With r²SCAN+D3(BJ)-ATM, we obtain for CsRb2KAu2Bi2 (Pm) (remark: doubtful: it includes the strain energy of another functional's geometry) an enthalpy of mixing ΔH_mix from the Pm end members CsK3Au2Bi2 and CsRb3Au2Bi2 of -1.042 meV/atom.